Computed values

SMoSe/SeMoS bilayer of Janus MoSSe in the AbA BcB configuration, P⊥ = 4 GPa, sites bottom → top, anions uppercase by HSE06 on r2SCAN+rVV10 geometries (remark: not checked against measurements) => energy difference between the two topmost valence bands at K 96 meV, average electrostatic potential at the top-layer atoms relative to the bottom-layer atoms -72.4 mV